| crystal | symmetry | system | method | remark | result |
|---|---|---|---|---|---|
| monoclinic MgAu₂Al | Cm | - | PET-OMAD-S (machine-learned potential) | without LO-TO splitting | highest zone-center phonon 310 cm-1 |
| orthorhombic InSbS₃ | Cmc2₁ | +1.2% uniaxial strain along [010] | PBEsol+D3(BJ) | - | volume 22.3 Å³/atom |
| hexagonal CaAg₂Ga₃ | P6/mmm | - | HSE06 hybrid DFT | without LO-TO splitting | highest zone-center phonon 218 cm-1 |
| VRuO4 | Cmmm | on the lattice of TaRuO4 | AM05 | doubtful: the cell isn't fully relaxed | density of states within about 0.2 eV of the Fermi level 0.991 states/eV per atom; spin polarisation near the Fermi level 37.13 %; largest spin moment on one atom 0.634 μB |
| orthorhombic Ti₃Mo | Cmmm | - | EAM (force field) | - | bulk modulus 135 GPa |
| tetragonal GeNi₃Si₂ | P4mm | - | r2SCAN meta-GGA | - | volume 12.6 Å³/atom |
| BeCu2SiSe4 | I-42m | - | r2SCAN meta-GGA | - | formation energy -0.48 eV/atom |
| wurtzite-derived Zn₂PN₃ | - | - | BLYP | - | calculated smallest direct gap 3.874 eV |